Computed values

* Sb diffusion in fcc Rh (bulk): RPBE (remark: the same calculation in r2SCAN missed its lab check) migration barrier of the pair of substitutional Sb and a vacancy on Rh sites 1.81 eV